crystal, system, theory, remark, vibrational frequency in the harmonic approximation [cm-1]
amorphous SiO2 with 4.1 OH per nm², "band of the Si-O stretch of OH bonded to Si (mixed with the bend of OH bonded to Si; motion of the slab's own bonds; the lower in wavenumber of 2 such; one mode per cell) at the reacting site after the step O-H* + SiCl4 → O-SiCl3* + HCl, 1.5 nm² cell", r²SCAN+rVV10, "such values missed their lab check in r2SCAN+rVV10; one small patch, and a learned potential made the glass; the product may have lower forms", 902